At the r²SCAN level, SbTe (#225) shows a DOS within ~0.2 eV of E_F of 0.612 states/eV per atom and a mean carrier speed at the Fermi energy of 13.98 10⁵ m/s. According to r2SCAN+D3(BJ), Nb3S2Te4 (#156) (P = 4.5 GPa) has a DOS within ~0.2 eV of E_F of 0.957 states/eV per atom. At the GGA-PBEsol level, Ti3Ta2AlC2 (#156) shows a DOS within ~0.2 eV of E_F of 0.668 states/eV per atom. At the DFT-LDA level, Ag2AuSn (#156) shows a DOS within ~0.2 eV of E_F of 0.313 states/eV per atom. At the WC level, fcc Fe shows a DOS within ~0.2 eV of E_F of 1.271 states/eV per atom, a mean carrier speed at the Fermi energy of 2.870 10⁵ m/s, a spin polarisation of the electronic states near the Fermi level of -59.14 % and a highest spin moment of any atom of 2.584 μB. As measured, Fe (Fm-3m) has an ordered moment of 0.7 μB (fcc, for Fe, metastable fcc phase). At the WC level, Sr2Pd3ZnGe4 (#115) (-0.5% uniaxial deformation along [001]) shows a DOS within ~0.2 eV of E_F of 0.445 states/eV per atom. According to optB88-vdW, TiVGe4 (#22) (under biaxial strain of +2.4% in the (001) plane, other dimensions fixed) has a DOS within ~0.2 eV of E_F of 0.495 states/eV per atom. At the DFT-LDA level, Pd6AuCu (P4/mmm) (remark: doubtful) shows a DOS within ~0.2 eV of E_F of 1.056 states/eV per atom. According to DFT-LDA, Ti4CrN4 (#87) has a DOS within ~0.2 eV of E_F of 0.414 states/eV per atom, a spin polarisation of the electronic states near the Fermi level of -25.50 % and a highest spin moment of any atom of 0.597 μB. According to HSE, Pt3Se4Te2 (#8) (P = 4.5 GPa) has a DOS within ~0.2 eV of E_F of 0.211 states/eV per atom. According to PBEsol+D3(BJ), delta-AuSn (+1% isotropic strain within the (0001) plane) has a DOS within ~0.2 eV of E_F of 0.322 states/eV per atom, a mean carrier speed at the Fermi energy of 11.62 10⁵ m/s, an elastic strain energy of 2.053 meV per atom and an average in-plane stress (tensile positive) of 1.757 GPa. According to OFR2, ScNb2Al4 (#139) has a DOS within ~0.2 eV of E_F of 0.440 states/eV per atom. At the HSE level, C40 TaSi2 (+1.5% isotropic strain within the (0001) plane) shows a DOS within ~0.2 eV of E_F of 0.250 states/eV per atom. According to GGA-PBEsol, Ti2NbCoSi4 (#47) has a DOS within ~0.2 eV of E_F of 0.809 states/eV per atom. According to GGA-PBEsol, Pd5ZnBi (P4/mmm) (+1% biaxial strain in the (001) plane) (remark: doubtful) has a DOS within ~0.2 eV of E_F of 0.564 states/eV per atom. According to r²SCAN, ZnAsP (#156) (lattice fixed to that of ZnSbP) has a DOS within ~0.2 eV of E_F of 0.336 states/eV per atom and a mean carrier speed at the Fermi energy of 7.733 10⁵ m/s. According to HSE06+D3(BJ), TeP2 (#164) (P = 1 GPa) has a DOS within ~0.2 eV of E_F of 0.112 states/eV per atom. According to DFT-LDA, TaW5 (#12) has a DOS within ~0.2 eV of E_F of 0.384 states/eV per atom. At the GGA-PBEsol level, Ag7Al3 (#12) (+1.5% shear, axes [001] and [010]) (remark: doubtful) shows a DOS within ~0.2 eV of E_F of 0.238 states/eV per atom. At the HSE level, MoCo3Si5 (#119) shows a DOS within ~0.2 eV of E_F of 0.194 states/eV per atom. At the r²SCAN level, Zn4GeSb3 (Pm-3m) (remark: doubtful) shows a DOS within ~0.2 eV of E_F of 0.423 states/eV per atom. According to rVV10, MnFe4Co2Ni (#139) has a DOS within ~0.2 eV of E_F of 1.038 states/eV per atom, a spin polarisation of the electronic states near the Fermi level of -29.43 %, a highest spin moment of any atom of 2.661 μB, a magnetocrystalline anisotropy energy (MAE, easy axis positive) of 0.010 meV per atom, a K_u of 0.133 MJ/m³ and a m_L (most magnetic element) of 0.056 μB. At the WC level, Nb2CoAl3 (#166) shows a DOS within ~0.2 eV of E_F of 0.818 states/eV per atom. At the GGA-PBEsol level, ordered Mg3PdAl0.5Ga0.5 (#25) (-1% uniaxial deformation along [010]) shows a DOS within ~0.2 eV of E_F of 0.368 states/eV per atom and an axial stress under uniaxial loading (tensile positive) of -0.726 GPa.